DFT results

- KAgCl2 (P63mc): r2SCAN+rVV10 formation energy -1.44 eV per atom